Formula  Symmetry  System  Functional  Result
Sr3Ta2O8  No. 15  -  HSE06 hybrid DFT  calculated least direct gap 5.67 eV; density 6.28 g/cm³; energy above competing phases 48 meV/atom
RbZnBrCl2  No. 62  -  r2SCAN+rVV10  bulk modulus 18 GPa
Si3C4  No. 55  -  r2SCAN+rVV10  calculated band gap 0.00 eV
Fe7O12  No. 146  -  r2SCAN meta-GGA  net magnetic moment 0.00 μB per atom
TiVCrAl  F-43m  -  r2SCAN meta-GGA  mean linear thermal expansion at 300 K in the full quasi-harmonic approximation by r2SCAN 9.1 10⁻⁶/K; share of the positive part of the expansion at 300 K that modes with a negative Grüneisen parameter cancel, by r2SCAN 0.00 %
Be2GeS4  No. 121  -  DD-r2SCANH with spin-orbit coupling  calculated band gap 3.53 eV
Y4O4S3  No. 38  -  r2SCAN meta-GGA  calculated band gap 2.42 eV
RbB2AsO6  No. 148  -  r2SCAN meta-GGA  net magnetic moment 0.00 μB per atom
AuSbSe  No. 29  -  r2SCAN+D4  density 8.33 g/cm³; energy above competing phases 25 meV/atom
HgAl2Se2  No. 166  (0001)-oriented surface  r2SCAN+rVV10  surface energy 0.12 J/m²
K2ZnSiS4  Fddd  -  HSE06 hybrid DFT  calculated least direct gap 4.04 eV; density 2.26 g/cm³; energy above competing phases 53 meV/atom
Na2SrCaHg2Bi2  No. 122  -  r2SCAN+rVV10  density 7.19 g/cm³; energy above competing phases 0 meV/atom; cohesive energy 2.32 eV/atom